DFT results

crystal; space group; case; theory; remark; result
rock-salt RbF; Fm-3m; uniaxially strained by +1% along [001]; DFT-r2SCAN; -; electron effective mass 0.47 m_e
MnNi2Co3; C2/m; -; DFT-HSE06; -; "density of states within about 0.2 eV of the Fermi level 0.276 states/eV per atom; spin polarisation near the Fermi level -23.08 %; largest spin moment on one atom 3.727 μB"
Nb2Ga3; Cmcm; -; SevenNet-0 (machine-learned potential); -; lowest optical phonon at the zone centre (negative if imaginary) -41.07 cm⁻¹
Pb2Sn2SeS3; Cmmm; -; N12; -; calculated band gap 0.0 eV
Al2GaZnMg; I4mm; -; r²SCAN+SOC; -; volume 18 Å³/atom
YAlN2; C2/m; -; DFT-PBEsol; -; volume 12 Å³/atom
Li7Cu; Cmmm; -; DFT-HSE06; doubtful: it relaxed to a cell whose proportions differ from the given one's by over 8%; formation energy 0.0 eV/atom
Lu2Br5; P21/m; uniaxially strained by -1.5% along [010]; HISS; -; calculated band gap 0.0 eV
Sc2Ba2O5; C2/m; -; DFT-r2SCAN; -; "density 4.944 g/cm³; mean distance to the nearest neighbour 2.135 Å; lattice constant a 11.77 Å; lattice constant b 4.232 Å; lattice constant c 6.292 Å; β of the conventional cell 107.7 °"
ordered Hf0.5Zr0.5O2; Pm; -; HSEsol; -; "calculated smallest direct gap 5.535 eV; shear modulus (Hill average) 99.15 GPa; Young's modulus (Hill average) 263.7 GPa; Poisson's ratio (Hill average) 0.330; longitudinal speed of sound in a polycrystal 6.816 km/s; transverse speed of sound in a polycrystal 3.434 km/s"
SbInF6; R-3; -; DFT-HSE06; doubtful: it relaxed to a cell whose proportions differ from the given one's by over 8%; "calculated smallest direct gap 4.783 eV; hole mass (harmonic mean over directions) 1.061 m_e"
Bi3SbTe6; R-3m; -; PBE0-1/3; -; calculated smallest direct gap 1.597 eV